[DFT (PBEsol)] orthorhombic HfO2 (Pbcn, nonpolar) doped with 6.25 cation% V and 3.12 anion% N, zero pressure, one Hf30V2O62N2 SQS (remark: not checked against measurements): shortest edge of the pseudocubic cell = 4.883 Å, middle edge of the pseudocubic cell = 5.166 Å, longest edge of the pseudocubic cell = 5.703 Å
[HSE06 on r²SCAN geometries] InGaZnO4 in a low-density amorphous state at 5.24 g/cm³, Ga atom (neighbours O at 1.83, 1.86, 1.87 and 1.93 Å; nearest metal Zn at 2.96 Å; 3.72 Å from the defect) at an O vacancy (charge +2; the missing O was bonded to 1 In and 2 Ga; nearest metals Ga at 1.9 Å, Ga at 2.0 Å, In at 2.6 Å, In at 3.0 Å and Zn at 3.5 Å) (remark: such values missed their lab check; a learned potential made the glass): quadrupole coupling C_Q of ⁷¹Ga = 19.8 MHz, field-gradient asymmetry η = 0.84
[PBE0-D3(BJ) on r²SCAN+rVV10 geometries] a-C:H with a hydrogen content of 36 at.% (simulation cell C96H54), one Xe atom (remark: not checked against measurements; the glass is a bond-switching model): solution energy at the lowest site (from the free gas, negative if bound, median over 5 cells) = -0.25 eV
[HSE06 (partly with r²SCAN force constants) + T-matrix and Boltzmann transport] Si (elemental silicon), Ti_i defect, charge state +1, 3 unpaired electrons, free-carrier scattering neglected (remark: the same calculation in r2SCAN missed its lab check on dopants that give free carriers; leaves out scattering by the defect's spin or reorientation): threshold defect concentration (lowering the lattice thermal conductivity at 300 K by 10%) = 1.1e+19 cm⁻³, threshold defect concentration (lowering the lattice thermal conductivity at 300 K by 50%) = 1.7e+20 cm⁻³
[HSE06 ΔSCF on r²SCAN+rVV10 geometries] amorphous SiO2 bearing 4.1 OH groups per square nanometer, surface O atom (bonded to Si, and to Hf of the adsorbate; 0.4 Å below the adsorbate-free surface's top heavy atom) beside the adsorbed product of the step O-H* + Hf(NEtMe)4 → O-Hf(NEtMe)3* + HNEtMe, adsorption density 0.69 nm⁻² (remark: its lab check passed, but had no case like this; one small patch, and a learned potential made the glass; the surface is metastable, as it has a lower form; the product may have lower forms): core-level O 1s binding energy (from the vacuum level of the adsorbate-free surface, calibrated to one measured line) = 536.73 eV, core-level O 1s binding-energy shift (relative to the substrate's own line) = -1.44 eV
[PBE0-D3(BJ)//ωB97X-D3(BJ)] gas-phase ion-pair formation e⁻ + Mo(NtBu) → Mo⁻ + NtBu⁺ (rearranged) + e⁻ (remark: not checked against measurements; a ground state's spin is unsure): thermochemical threshold energy at 0 K = 8.54 eV
[HSE06 on r²SCAN geometries] amorphous oxide with a metal composition of In:Ga:Zn = 3:1:2, In atom (neighbours O at 2.08, 2.09, 2.12, 2.14, 2.26 and 2.27 Å; nearest metal In at 3.13 Å; 2.58 Å from the defect) at interstitial H (charge +1; as a hydroxyl; nearest metals In at 2.4 Å, In at 2.6 Å, In at 2.8 Å, In at 2.9 Å and In at 3.4 Å) (remark: such values missed their lab check, which had only other elements; a learned potential made the glass): quadrupole coupling C_Q of ¹¹⁵In = 148 MHz, field-gradient asymmetry η = 0.46
[scalar-relativistic MP2] sodium–zirconium neutral-atom pair in isolation, lowest state identified, atoms colliding head-on, vs. initial relative kinetic energy (remark: not checked against measurements): distance of closest approach (at 10 eV) = 1.568 Å, distance of closest approach (at 30 eV) = 1.277 Å, distance of closest approach (at 100 eV) = 0.950 Å, distance of closest approach (at 300 eV) = 0.698 Å, distance of closest approach (at 1000 eV) = 0.4839 Å, distance of closest approach (at 3000 eV) = 0.3155 Å